Calculated properties

- low-cristobalite SiO2(101) with 4.9 single silanol groups per square nanometre, reaction O-HfCl3* + H2Se → O-HfCl2(SeH)* + HCl (co-reactant's ligand exchange; following O-H* + HfCl4 → O-HfCl3* + HCl; the grafted Hf is bonded to one O and one OH of the surface), A = 1.63 nm² per surface cell: ωB97M-V//r2SCAN+rVV10 (remark: not checked against measurements) E_ads before reaction (negative = bound) -0.49 eV, reaction energy from separated reactants to separated products 0.62 eV, E(separated products, best site found) − E(separated reactants) 0.55 eV, reaction energy ΔE, separated reactants → adsorbed products (before desorption) 0.34 eV, desorption energy of the gaseous product 0.27 eV
- Si(100)-(2×1), with one H on each dimer atom, etch step (*Si)2SiCl2 + HCl(g) → (*Si)SiCl3 + *SiH (HCl breaking the Si-Si back bond; once the site has reacted with 1 HCl), 1.18 nm² cell: RPBE//r2SCAN+rVV10 (remark: not checked against measurements) E_ads before reaction (negative = bound) 0.01 eV, best-site reaction energy, ΔEr, with the separated reactants as the zero of energy -0.16 eV